First-principles data

Crystal	Case	Method	Remark	ΔΔE_ads vs. clean surface (positive = weaker binding) [eV]
adsorbed CH₃OH on Ru(0001) with preadsorbed C₂H₅ at 5.9 per nm²	supercell area of 1.02 nm²	rev-vdW-DF2	this method missed its lab check on clean surfaces; it binds differently on the clean surface	0.44